{"compound": "BaCdPF", "space_group": "P4/nmm, #129", "method": "hybrid DFT (HSE06)", "valence band complexity factor N_v*K* from HSE06": 3.1, "m_h* in the lightest direction (HSE06) [m0]": 0.51, "smallest HSE06 direct gap between the top two valence bands near the band edge [eV]": 0.05, "assured p-type complexity factor at the HSE06 level": 3.1, "assured HSE06 hole DOS effective mass [m0]": 1.61}
{"compound": "Te2O5", "space_group": "P21, #4", "method": "hybrid DFT (HSE06)", "valence band complexity factor N_v*K* from HSE06": 1.7, "m_h* in the lightest direction (HSE06) [m0]": 1.99, "largest principal hole effective mass (HSE06) [m0]": 8.25, "smallest HSE06 direct gap between the top two valence bands near the band edge [eV]": 0.47, "assured p-type complexity factor at the HSE06 level": 1.7, "assured HSE06 hole DOS effective mass [m0]": 4.76}
{"compound": "chalcopyrite BeSiAs2", "method": "hybrid DFT (HSE06)", "valence band complexity factor N_v*K* from HSE06": 2.0, "m_h* in the lightest direction (HSE06) [m0]": 0.37, "largest principal hole effective mass (HSE06) [m0]": 0.38, "smallest HSE06 direct gap between the top two valence bands near the band edge [eV]": 0.00, "assured p-type complexity factor at the HSE06 level": 2.0, "assured HSE06 hole DOS effective mass [m0]": 0.60}